At the PET-MAD-S 1.6 (machine-learned potential) level, MgCd (Amm2, No. 38) (remark: doubtful: the cell and its end members may not have kept one structure) shows a mixing energy relative to Cd and Mg in the P63/mmc structure of -81.85 meV per atom.